Simulation summary

compound; space group; system; method; remark; result
nitrided SiO2 on the polar faces of 4H-SiC; -; "N atom (bonded to 3 Si at 1.78 to 1.80 Å; 2.8 Å from the defect's centre; 1.0 Å into the 4H-SiC from the interface at the C face (000-1) of 4H-SiC) at interstitial H (charge -1; 0.5 Å into the amorphous SiO2 from the interface at the C face (000-1) of 4H-SiC) in a stack"; HSE; "one small model of the interface; its carriers may lie in a trap of the stack's own; the H stays a proton, with its electrons on the stack's own atoms"; intrinsic-atomic-orbital (IAO) charge of N (ground state) -1.03 e
hydrogen-passivated Ge(100)-2×1 surface with one hydrogen atom on each dimer atom; -; "etch step (*Ge)Ge(OH)3 + HF(g) → *GeH + GeF(OH)3(g) (HF breaking the last Ge-Ge back bond; once the site has reacted with 2 H2O), 1.28 nm² cell"; transition-state theory on r2SCAN+rVV10; this method missed its lab check on barriers; "log10 of the rate of crossing the barrier in s⁻¹ (from the gas at 1 Torr, per free site, 25 °C) -17.3; log10 of the rate of crossing the barrier in s⁻¹ (from the gas at 1 Torr, per free site, 250 °C) -8.8; log10 of the rate of crossing the barrier in s⁻¹ (from the gas at 1 Torr, per free site, 600 °C) -4.1; log10 of the rate constant of crossing the barrier in s⁻¹ (from the adsorbed state, 25 °C) -16.6; log10 of the rate constant of crossing the barrier in s⁻¹ (from the adsorbed state, 250 °C) -4.0; log10 of the rate constant of crossing the barrier in s⁻¹ (from the adsorbed state, 600 °C) 2.8"
the reactant complex of the gas-phase protolysis SiH(N(CH3)2)3 + HCl → SiCl(N(CH3)2)3 + H2; -; singlet; ωB97X-D3(BJ); -; "Si-H distance (bond that the reaction breaks) 1.49 Å; Si-H Mayer bond order (bond that the reaction breaks) 0.98; H-Cl distance (bond that the reaction breaks) 1.37 Å; H-Cl Mayer bond order (bond that the reaction breaks) 0.82; Si-Cl distance (bond that the reaction forms) 3.83 Å; Si-Cl Mayer bond order (bond that the reaction forms) 0.04"
acac loss from adsorbed Rh(acac)(CO)2, giving Rh(CO)2* and acac*, over Rh(111) at a precoverage of 5.1 C2H5 per nm²; -; 1.57 nm² cell, acac: acetylacetonate; harmonic transition-state theory on r2SCAN+rVV10//rev-vdW-DF2; "the same calculation in rev-vdW-DF2 missed its lab check on clean surfaces' barriers; the barrier may be too high, as the path starts above the reactants' lowest state; a lower path may have been missed; the slab's lower magnetic state isn't used; may be too fast, as any rise to the separated fragments isn't counted"; "log10 of the forward rate constant in s⁻¹ (200 °C) -10.7; log10 of the forward rate constant in s⁻¹ (300 °C) -6.7; log10 of the forward rate constant in s⁻¹ (400 °C) -3.9; log10 of the reaction probability per collision from the gas (300 °C, if the layer doesn't block it) -7.2"
amorphous HfOF2; -; reaction Hf* + 4 F* + 4 HCOOH(g) → Hf vacancy + Hf(HCOO)4(g) + 4 HF(g) at a top Hf atom (originally bonded to 6 F), 1.39 nm² cell; ωB97M-V//r2SCAN+rVV10; "r2SCAN+rVV10 missed its lab check on which materials etch; one site of one small amorphous model"; overall reaction energy per atom removed 3.54 eV
single Ir_Si defect 0.4 Å beneath the Si-terminated TaSi2(10-12) surface; -; -; rev-vdW-DF2; this method missed its lab check on pure metals; "substitution energy (Ir taken from solid Ir, Si returned to solid Si) 1.06 eV; segregation energy (from the like site 4.2 Å deep, negative if this site is favored) -0.19 eV"
wurtzite AlN; P63mc; Ti on Al's site, net spin 0 μB at charge +1 and 1 μB at charge 0; HSE; such values missed their lab check; "emission width at 0 K (electron capture at charge +1) 0.63 eV; emission width at 0 K (hole capture at charge 0) 0.62 eV"
iridium monosilicide; Pnma; K_{Si}; r²SCAN; -; "Bader charge of K 0.59 e; magnetic moment of K 0 μB; relaxation volume 14.5 Å³; shortest K-Ir distance 2.68 Å; shortest K-Si distance 2.94 Å"
Si dangling bond with two Si and one O back bonds near the Si(001)/SiO2 interface; -; 1.2 Å into the Si from interface 1, total charge 0, reaction: Si• + NH3 → Si-NH2 + H; HISS; "one path at one site in one model; the bonds that change differ from those named; the released atom ends up bonded, not free; only one step of a longer route, starting from an intermediate; not checked against measurements"; energy of the transition state relative to the neutral dangling bond alone and NH3 in the gas 0.41 eV
wolfram; Im-3m; La_{W}; r²SCAN; "not checked against measurements; may not be converged with the cell's size"; solution energy (against bulk La) 4.51 eV
substrate-free HfO2 film 6 cation layers thick, cut parallel to the (010) plane of the antipolar Pbca crystal; -; indexed on a 10.0 × 5.2 × 5.0 Å cell, at -3% biaxial strain, bare; r2SCAN+rVV10; not checked against measurements; "polar displacement of the cations relative to the anions in the film's middle (in-plane magnitude) 0.113 Å; polar displacement of the cations relative to the anions in the film's middle (out-of-plane magnitude) 0.000 Å"
the reaction SiH3CH3* → CH3* + SiH3* on Si-terminated tetragonal MoSi2(112) precovered with 12.1 O per nm²; -; 1.24 nm² cell; optB88-vdW//rev-vdW-DF2; "the same calculation in rev-vdW-DF2 missed its lab check on clean surfaces' barriers; the surface itself rearranges; the layer has a lower arrangement that the search missed; may include a further rebuilding of the surface; only an estimate, as no saddle converged"; activation barrier from the adsorbed reactant 1.44 eV
clean wurtzite ZnO(10-10); -; "surface Zn atom (bonded to 2 O, and to Cl of the adsorbate; 0.1 Å above the adsorbate-free surface's top heavy atom) beside the adsorbed product of the step TiCl3* → TiCl2* + Cl* (earlier: TiCl4 dissociates at its bond to Cl), coverage 0.75 per nm²"; PBEsol ΔSCF on r2SCAN+rVV10 geometries; "its lab check passed, but had no case like this; its calibration, in a metal, may not carry over; the product may have lower forms"; core-level Zn 2p3/2 binding energy (from the vacuum level of the adsorbate-free surface, calibrated to one measured line) 1027.44 eV
product complex of the gas-phase protolysis Sc(Me-amd)Cp2 + HCOOH → Sc(HCOO)Cp2 + HMe-amd; -; "singlet; HMe-amd: N,N'-dimethylacetamidine, Me-amd: N,N'-dimethylacetamidinate"; ωB97M-V//ωB97X-D3(BJ); not checked against measurements; enthalpy at 298 K relative to the separated reactants -117.2 kJ/mol
monoclinic ZrO2; P21/c; Nb on Zr's site next to a vacancy of O, charge -2, spin 1/2, on the O site with 4 Zr at a mean 2.21 Å, about C1 symmetry, nucleus: Zr with 6 O at 2.11 to 2.24 Å, 3.12 Å from the atom with the most spin; PBEsol on HSE06 geometries; "hardly checked against measurements for such a metal; the isotropic part lacks core polarization"; axial ⁹¹Zr hyperfine coupling b (A∥ = a + 2b) 3.10 MHz
wurtzite cadmium monosulfide; P63mc; Pd_{i}; HSE; "a lower state may be missing; less sure for a partly filled d or f shell; this method missed its lab check"; "transition level above valence band (+1/0) 0.85 eV; transition level below conduction band (+1/0) 1.38 eV"
β-trisilicon tetranitride; P63/m; Ti_{Si}–Ge_{Si}, charge 0, atom: Ge with 4 N at 1.82 to 1.83 Å, part of the defect; PBEsol ΔSCF on r2SCAN geometries; such values missed their lab check; core-level Ge 2p binding-energy shift (relative to Ge on Si's site at charge 0) -0.05 eV
tetragonal magnesium difluoride; -; Se_{F}; r2SCAN with HSE06 band edges; "a further charge may be stable; a charge may not be stable; the carriers may be the host's own; this method missed its lab check"; highest stable charge 5 e
oxygen vacancy (V_O) close to the interface between amorphous La2O3 and amorphous HfO2; -; 5.7 Å into the amorphous La2O3 from interface 1, at a site bonded to 4 La; HSE; "one site in one model; a metastable level; the glass itself may hold the carrier; a lower electronic state wasn't relaxed; the defect moves or rebonds away from this site; not converged with the cell's size; a lower structure may be missing; this method missed its lab check"; transition level above valence band of amorphous La2O3 (+2/0) 4.15 eV
carbon; Fd-3m; W_{C}, charge 0, spin 1, about Td symmetry, nucleus: W with 12 C at 1.86 to 2.59 Å, part of the defect and with the most spin; PBEsol on HSE06 geometries; "transition-metal guests' couplings missed their lab check; much of the isotropic part may be the PAW potential's error; the PAW potential made test molecules' isotropic parts too large; the orbital term is left out, and may be large; the isotropic part lacks core polarization"; isotropic ¹⁸³W hyperfine coupling a -47.6 MHz
diffusion of the pair of substitutional S and a vacancy on Si sites in bulk fluorite NiSi2; -; -; RPBE; not checked against measurements; migration barrier 1.36 eV
Si–O bond-breaking reaction of water with SiF3-OSiH3 (a cluster mimicking SiO2) promoted by F⁻(aq); -; 3 further explicit waters, etchant at 1 mol/L, an alternative to the lowest path found, associative path; r2SCAN-D4/SMD//B3LYP-D4; "this method missed its lab check; rough, as a constrained structure stands in for a saddle"; Gibbs energy barrier at 25 °C (largest rise from the reactants or any minimum reached first) 36.4 kJ/mol
boron monophosphide; F-43m; P-site N at the 30° B-core Shockley partial, Burgers vector 1/6⟨112⟩, line along ⟨110⟩, glide plane (111), core structure: glide set, with its core atoms paired along the line, one defect per 12.8 Å of line; HSE06 on r2SCAN geometries; the same calculation in r2SCAN missed its lab check in Si; "binding energy to the dislocation (positive if they attract, Fermi level 0.16 eV above the valence band) 0.65 eV; binding energy to the dislocation (positive if they attract, Fermi level 1.69 eV above the valence band) 0.65 eV"
the reaction (CH3)3CNH2* → CH3C(CH2)(CH3)NH2* + H* on Ru(0001) precovered with 1.3 PhEt per nm²; -; 1.59 nm² cell, PhEt: ethylbenzene; rev-vdW-DF2; this method missed its lab check on clean surfaces' barriers; activation barrier from the adsorbed reactant 0.68 eV